{"formula": "N on O's site in amorphous InGaZnO4 (cooled at 3 K/ps)", "case": "at an O site originally bonded to Ga at 1.89 Å, Ga at 1.89 Å, Ga at 1.92 Å, Fermi level at the conduction band minimum, against ½N2 and ½O2", "xc": "HSE06 (relaxed in HSE06)", "remark": "a learned potential made the glass; not checked against measurements, and a related check on crystals missed; one site in one model; includes a lasting rearrangement of the glass", "formation energy in charge state +1 [eV]": 5.11, "formation energy in charge state 0 [eV]": 4.60}
{"formula": "amorphous SiO2 with 4.1 OH per nm²", "case": "(cyclopentadienyl)trimethoxohafnium adsorbed on a full inhibitor layer of acetic acid (bound by AcOH + OH* → C2H3O2* + H2O; 3.4 per nm²), 1.45 nm² cell, gas at 10 Pa", "xc": "transition-state theory on optB88-vdW//r2SCAN+rVV10", "remark": "not checked against measurements; one patch of a glass that a learned potential made; the slab has a lower form; with estimated vibrations", "common logarithm of the fraction of sites occupied by the intact molecule at equilibrium at 250 °C, disregarding reactions": -9.8}
{"formula": "ZnEt2 adsorbed on bare Ru(0001)", "case": "coverage 0.63 per nm², reacted: split into ZnC2H5 (on Ru) and C2H5 (on Ru), 1 Zn-C bond opened", "xc": "vdW-DF2", "remark": "the same calculation in r2SCAN+rVV10 missed its lab check", "reactive adsorption energy relative to the gas-phase molecule (negative = exothermic) [eV]": -1.41}
{"formula": "monoclinic HfO2", "sg": "P21/c", "case": "Sn on Hf's site, charge -2, no free-carrier scattering, 1e20 defects/cm³", "xc": "PBEsol (partly with r2SCAN force constants) + T-matrix and Boltzmann transport", "remark": "the same calculation in r2SCAN missed its lab check on dopants that give free carriers; the defect's scattering is probably a little low; the host's anharmonic force constants fit less well than usual", "average inverse relaxation time for phonon-defect scattering at 1.5 THz [ns⁻¹]": 5.4, "average inverse relaxation time for phonon-defect scattering at 2 THz [ns⁻¹]": 18, "average inverse relaxation time for phonon-defect scattering at 3 THz [ns⁻¹]": 46, "average inverse relaxation time for phonon-defect scattering at 4 THz [ns⁻¹]": 57, "average inverse relaxation time for phonon-defect scattering at 6 THz [ns⁻¹]": 78, "average inverse relaxation time for phonon-defect scattering at 8 THz [ns⁻¹]": 120}